Calculated properties

Calculations on the $\mathrm{Al_{La}}$–$\mathrm{Sr_{La}}$ complex in hexagonal La$_2$O$_3$ (charge 0, spin 1/2, about C1 symmetry, nucleus: La with 7 O at 2.36 to 2.78 Å, 2.71 Å from the atom with the most spin) with HSE (remark: a lower, rearranged state exists; the isotropic part lacks core polarization) yield a ¹³⁹La A-tensor principal component (smallest in magnitude) of -11.0 MHz, a principal ¹³⁹La hyperfine coupling of second-largest magnitude of -12.0 MHz and a largest-magnitude principal value of the HFC tensor A(¹³⁹La) of -16.1 MHz.